| formula | space group | measured | theory | electronic permittivity in HSE06 |
|---|---|---|---|---|
| baddeleyite-type titanium dioxide | P2₁/c | TiO2 (rutile, P42/mnm): electronic permittivity = 7.37 (weighted mean over directions) | HSE06, on the structure from r2SCANh | 6.10 |
| tuite (tricalcium phosphate) | - | - | HSE06, on the structure from r2SCAN | 2.93 |
| NaHoF₄ (sodium holmium fluoride) | P4/nbm | - | HSE06, on the structure from r2SCAN0 | 2.11 |
| Ca₃HgTi₄O₁₂ | P2₁/m | - | HSE06, on the structure from r2SCANh | 5.33 |
| BaPbTi2O6 | R3m | - | HSE06, on the structure from r2SCANh | 5.49 |
| GdAuTi₂O₆ | Pmc2₁ | - | HSE06, on the structure from r2SCAN | 5.83 |
| PtHfS₄ | P2/m | - | HSE06, on the structure from r2SCAN+rVV10 | 8.84 |
| Sn3GeO4 | R3 | - | HSE06, on the structure from r2SCAN+rVV10 | 6.64 |